First-principles data

compound & space group & system & experiment & functional & remark & result \\
\hline
NpH$_{2}$ & Fm$\bar{3}$m & Hf at the Np position, 1/16 substitution & - & HSE06 & not the ground state & average DOS within approximately ±0.4 eV of the Fermi level 0.161 states/eV per atom; spin polarization ratio near the Fermi energy -38.88 %; net spin magnetic moment per cell 66.33 μB; maximum atom-resolved spin moment 3.214 μB \\
Eu2Sn2O7 & Fd-3m & neutral O vacancy (next to 4 Eu), 44-atom cell & - & PBEsol & - & average DOS within approximately ±0.4 eV of the Fermi level 0.974 states/eV per atom; spin polarization ratio near the Fermi energy 100 %; net spin magnetic moment per cell 50 μB; maximum atom-resolved spin moment 6.188 μB \\
Ga$_{7}$PAs$_{6}$ & R3m & - & - & r2SCAN & - & a 3.986 Å; lattice constant c 68.35 Å \\
Tl$_{2}$HfCl$_{4}$Br$_{2}$ & C2/m & - & - & PBEsol & - & polycrystalline shear modulus in the Voigt-Reuss-Hill approximation 2.99 GPa; polycrystalline Young's modulus (Hill) 8.34 GPa; Voigt-Reuss-Hill Poisson ratio ν$_{VRH}$ 0.397; isotropic aggregate V$_{P}$ 1.747 km s⁻¹; speed of sound (shear waves, polycrystal) 0.722 km s⁻¹; elastic Debye temperature θ$_{D}$ 79.52 K \\
Sr$_{2}$RuFeO$_{6}$ & C2/m & neutral Ru vacancy, calculated in a cell of 40 atoms & - & r2SCAN & - & average nearest-neighbor outward relaxation at the defect site 0.273 Å; maximum host-atom displacement Δr$_{max}$ 0.368 Å \\
Sr$_{4}$Mg$_{2}$In$_{6}$Al$_{7}$Cd & P$\bar{4}$2m & long dopant–dopant distance & - & r2SCAN & - & shortest Cd···Cd pair distance d$_{min}$ 6.510 Å \\
MgAu2ZnAl & P3m1 & - & - & PBEsol & - & incompressibility 101 GPa \\
Sc$_{4}$AuGa$_{3}$ & P4/mmm & neutral antisite Sc on the Ga sublattice (site 1 of 2), 32-atom host supercell, chemical potentials taken from the elemental phases & - & r²SCAN+rVV10 & doubtful & E$_{form}$ 1.19 eV \\
Zr$_{3}$NbBi & C2/m & (100) facet, d$_{slab}$ = 10.9 Å & - & r²SCAN+SOC & - & WF 3.52 eV \\
Hf$_{3}$Ni$_{2}$Zn$_{9}$ & Immm & - & - & vdW-DF & doubtful: it includes the strain energy of another functional's geometry & formation energy from the elements -0.24 eV/atom \\
Ca2Cu2Ga & C2/c & (100) surface, 13.7 Å film & - & PBEsol & - & γ$_{surf}$ 0.80 J m-2 \\
fluorite-type AuAl$_{2}$ & - & Mg at the Al position, with 3.12% magnesium & - & r2SCAN & doubtful & average DOS within approximately ±0.4 eV of the Fermi level 0.330 states/eV per atom \\
Ba$_{3}$Au$_{4}$In$_{2}$ & C2/m & - & - & r2SCAN & - & average distance between Au and its 4 nearest neighbours 3.010 Å \\
cubic SnTe & - & - & longitudinal speed of sound 3005 m/s, transverse speed of sound 1750 m/s (ultrasonic pulse echo), Debye temperature 170.5 K (NaCl type, 4.5e+20 carriers per cm³, from elastic constants) & PBEsol & - & isotropic aggregate V$_{P}$ 3.641 km s⁻¹; speed of sound (shear waves, polycrystal) 2.144 km s⁻¹; elastic Debye temperature θ$_{D}$ 224.9 K \\
TaWMo$_{2}$P$_{4}$ & P3m1 & (11$\bar{2}$0) facet, d$_{slab}$ = 4.8 Å & - & HSE06 & doubtful: it includes the strain energy of another functional's geometry & γ$_{surf}$ 2.38 J m-2 \\
CaTlBr$_{3}$ & P2$_{1}$/m & free-standing 2D crystal, 1-layer slab & - & HSE06 & - & theoretical min. direct gap 4.797 eV; hole eff. mass (directional harmonic avg.) 6.197 m_0 \\